Calculated properties

TiSi5C6 (P3m1), neutral Si vacancy (site 2 of 5), 48-atom cell by GFN1-xTB (tight binding) => calculated gap between filled and empty levels 0.090 eV
tetragonal Ga2LiNaTe4 (I-4, No. 82), (100)-oriented surface, 16.9 Å film by PBEsol => calculated smallest direct gap 1.509 eV
HfSe3TeTi, sheet by AM05 (remark: doubtful: it includes the strain energy of another functional's geometry) => energy of mixing from HfTiSe4 and HfTiTe4 as such sheets 2.781 meV/atom
Cu3Al4 (C2/m), neutral Al vacancy (next to 7 Al and 5 Cu), 35-atom cell, Al-rich by MACE-MPA-0 (machine-learned potential) => formation energy 0.3 eV
trigonal CuPtSn2 (P-3m1, No. 164), (11-20)-oriented surface, 8.2 Å film by PBE => work function 4.3 eV
trigonal vanadium diselenide (P-3m1, No. 164), sheet, 1 layer by vdW-DF-cx (remark: not the ground state) => net magnetic moment 0.1 μB/atom
cubic cobalt (Fd-3m, No. 227), Ag substitutional (16-fold site), 1 in 24 by PBEsol => lattice constant a 6.445 Å, mean distance from the doped site to its 16 nearest neighbours 2.762 Å, change in volume per atom 1.952 %
rhombohedral La4O12Ti3 (R-3, No. 148), neutral Ti-on-La antisite (9-fold site), 38-atom cell by PBE => mean outward shift of the defect site's first shell of neighbours -0.123 Å, largest shift of a host atom 0.372 Å
Ba (Im-3m) by PBE => Poisson's ratio (Hill average) 0.186, longitudinal speed of sound in a polycrystal 3.123 km/s, transverse speed of sound in a polycrystal 1.939 km/s, elastic Debye temperature 165.7 K; vs observed: Poisson's ratio 0.28 (bcc, polycrystal, derived from measured elastic moduli), longitudinal speed of sound 2080 m/s, or 2.08 km/s (bcc, 293 K), transverse speed of sound 1160 m/s (295 K), Debye temperature 110.5 K (0 K)
orthorhombic Ir5Ru3 (Amm2, No. 38), neutral vacancy on the Ru sublattice (site 1 of 3), 32-atom cell by PBEsol => density of states within about 0.4 eV of the Fermi level 0.968 states/eV per atom
cubic MgO4Zn3 (P-43m, No. 215) by PET-MAD-S 1.6 (machine-learned potential) => volume 12 Å³/atom
hexagonal indium monosulfide (P6_3/mmc, No. 194), sheet, 3 layers by rev-vdW-DF2 => cleavage energy 0.3 J/m2